Rb2Li2PaS4 in C2/m was studied in r2SCAN+rVV10, where its Rb 4p PDOS per atom integrated over occupied states equals 6.0, its centre of gravity of the occupied Rb 4p states with respect to the top of the valence band equals -12.16 eV, its Pa 6d PDOS per atom integrated over occupied states equals 2.4, its Pa 5f PDOS per atom integrated over occupied states equals 1.8, its centre of gravity of the occupied Pa 5f states with respect to the top of the valence band equals -1.23 eV and its S 3p PDOS per atom integrated over occupied states equals 4.9.

NaInGeSe4 in I-4 was studied in r2SCAN+rVV10, where its In 5s PDOS per atom integrated over occupied states equals 1.0, its centre of gravity of the occupied In 5s states with respect to the top of the valence band equals -5.47 eV, its In 5p PDOS per atom integrated over occupied states equals 1.6, its Ge 4s PDOS per atom integrated over occupied states equals 1.3, its centre of gravity of the occupied Ge 4s states with respect to the top of the valence band equals -9.03 eV and its Ge 4p PDOS per atom integrated over occupied states equals 2.3.

Ni2CuSb in I4/mmm was studied in DFT (r2SCAN), where its Ni 3d PDOS per atom integrated over occupied states equals 9.0, its centroid of the occupied Ni 3d PDOS (EF = 0) equals -1.99 eV, its Cu 3d PDOS per atom integrated over occupied states equals 9.8, its centroid of the occupied Cu 3d PDOS (EF = 0) equals -3.13 eV, its Sb 5s PDOS per atom integrated over occupied states equals 1.6 and its centroid of the occupied Sb 5s PDOS (EF = 0) equals -11.13 eV.

Within r2SCAN+rVV10, Cs3KCu2P2 in Pm is found to have a P 3p PDOS per atom integrated over occupied states of 4.6 and a centre of gravity of the occupied P 3p states with respect to the top of the valence band of -1.77 eV.

Hf6ON in P-31c was studied in DFT (r2SCAN), where its Hf 5d PDOS per atom integrated over occupied states equals 2.8, its centroid of the occupied Hf 5d PDOS (EF = 0) equals -1.97 eV, its O 2p PDOS per atom integrated over occupied states equals 4.8, its centroid of the occupied O 2p PDOS (EF = 0) equals -7.43 eV, its N 2p PDOS per atom integrated over occupied states equals 4.1 and its centroid of the occupied N 2p PDOS (EF = 0) equals -5.36 eV.

Within r2SCAN+rVV10, C20H11F2NO2 in P-1 is found to have a N 2p PDOS per atom integrated over occupied states of 3.6, a centre of gravity of the occupied N 2p states with respect to the top of the valence band of -3.46 eV, a F 2p PDOS per atom integrated over occupied states of 5.2 and a centre of gravity of the occupied F 2p states with respect to the top of the valence band of -6.40 eV.

C5H9N5S in P21/c was studied in r2SCAN+rVV10, where its S 3p PDOS per atom integrated over occupied states equals 3.9 and its centre of gravity of the occupied S 3p states with respect to the top of the valence band equals -2.99 eV.

Within r2SCAN+rVV10, Ba2Pt4Bi3Sb in P-4m2 is found to have a Bi 6p PDOS per atom integrated over occupied states of 3.5, a centroid of the occupied Bi 6p PDOS (EF = 0) of -3.51 eV, a Sb 5s PDOS per atom integrated over occupied states of 1.7, a centroid of the occupied Sb 5s PDOS (EF = 0) of -9.64 eV, a Sb 5p PDOS per atom integrated over occupied states of 3.6 and a centroid of the occupied Sb 5p PDOS (EF = 0) of -3.55 eV.

Within DFT (r2SCAN), MgPtAu in Cm is found to have a Pt 5d PDOS per atom integrated over occupied states of 9.3, a centroid of the occupied Pt 5d PDOS (EF = 0) of -2.97 eV, an Au 5d PDOS per atom integrated over occupied states of 9.8 and a centroid of the occupied Au 5d PDOS (EF = 0) of -4.89 eV.

Within r2SCAN+U, Ni2Pt3O8 in C2/m is found to have a Ni 3d PDOS per atom integrated over occupied states of 8.2, a centre of gravity of the occupied Ni 3d states with respect to the top of the valence band of -3.77 eV, a Pt 5d PDOS per atom integrated over occupied states of 7.6, a centre of gravity of the occupied Pt 5d states with respect to the top of the valence band of -4.12 eV, an O 2p PDOS per atom integrated over occupied states of 4.9 and a centre of gravity of the occupied O 2p states with respect to the top of the valence band of -4.43 eV.

LiMnInCl4 in P21/m was studied in r2SCAN+U+rVV10, where its Mn 3d PDOS per atom integrated over occupied states equals 5.2, its centre of gravity of the occupied Mn 3d states with respect to the top of the valence band equals -3.23 eV, its In 5s PDOS per atom integrated over occupied states equals 1.9, its centre of gravity of the occupied In 5s states with respect to the top of the valence band equals -1.72 eV, its In 5p PDOS per atom integrated over occupied states equals 0.8 and its Cl 3p PDOS per atom integrated over occupied states equals 5.6.

Cs3GeS3 in C2/m was studied in r2SCAN+rVV10, where its Cs 5p PDOS per atom integrated over occupied states equals 6.0, its centre of gravity of the occupied Cs 5p states with respect to the top of the valence band equals -8.26 eV, its Ge 4s PDOS per atom integrated over occupied states equals 1.2, its centre of gravity of the occupied Ge 4s states with respect to the top of the valence band equals -9.02 eV, its Ge 4p PDOS per atom integrated over occupied states equals 2.3 and its S 3p PDOS per atom integrated over occupied states equals 5.0.